| Crystal | Symmetry | Case | Functional | Remark | Result |
|---|---|---|---|---|---|
| NbTaLi2S6 | #146 | +2% biaxial strain in the (0001) plane | GW (G0W0@PBEsol) | - | calculated VBM–CBM gap 1.53 eV |
| B2 MgAg | #221 | - | r2SCAN meta-GGA | doubtful | mean nearest-neighbour (NN) spacing 2.855 Å |
| layered perovskite rubidium tetrafluoromanganate(II) | - | +1.5% biaxial strain in the (001) plane | DFT (PBEsol) | - | calculated VBM–CBM gap 2.15 eV |
| AuK5Sb2 | #166 | - | HSE06@PBE | - | calculated smallest direct gap 1.527 eV |